Computed values

- SnIn (Pm-3m): HSE06 (remark: doubtful: the k-mesh, or the interpolation on it, may be too coarse) electronic density of states near the Fermi level (within about 0.2 eV) 0.432 states/eV per atom
- Sc<sub>2</sub>CuO (R3m), -3% biaxial strain in the (0001) plane: HSE06 electronic density of states near the Fermi level (within about 0.2 eV) 0.521 states/eV per atom, mean Fermi velocity ⟨v<sub>F</sub>⟩ 2.965 10⁵ m/s, E<sub>strain</sub> 19.71 meV/atom, average in-plane normal stress (+ tensile, − compressive) -7.492 GPa
- Ta<sub>2</sub>LuGe<sub>2</sub> (I4/mmm): LDA electronic density of states near the Fermi level (within about 0.2 eV) 0.283 states/eV per atom
- TiNiGe (P-62m), on the lattice of TiPdGe: LDA (VWN) electronic density of states near the Fermi level (within about 0.2 eV) 0.719 states/eV per atom
- Ag<sub>2</sub>LiMg<sub>4</sub> (R-3m), on the lattice of Mg4PdAg2: r2SCAN electronic density of states near the Fermi level (within about 0.2 eV) 0.336 states/eV per atom
- NiAl5 (C2/m): r2SCAN electronic density of states near the Fermi level (within about 0.2 eV) 0.371 states/eV per atom, Hill-averaged shear modulus G<sub>H</sub> 51.71 GPa, Young's modulus (Voigt–Reuss–Hill average) 134.8 GPa, VRH Poisson's ratio 0.303, longitudinal acoustic velocity (polycrystalline average) 7.033 km s⁻¹, transverse sound velocity v<sub>t</sub> of the polycrystalline aggregate 3.737 km s⁻¹
- Rh<sub>2</sub>Re (Cmcm): BEEF-vdW electronic density of states near the Fermi level (within about 0.2 eV) 0.692 states/eV per atom
- GaV<sub>2</sub>C (R3m): r2SCAN electronic density of states near the Fermi level (within about 0.2 eV) 0.526 states/eV per atom, mean Fermi velocity ⟨v<sub>F</sub>⟩ 3.262 10⁵ m/s, direction-averaged Drude plasma frequency 4.052 eV, bare in-plane plasma frequency ω<sub>p</sub>,ab 4.726 eV, c-axis Drude plasma frequency 2.142 eV, orientationally averaged ρλ figure of merit 12.25 10⁻¹⁶ Ω m²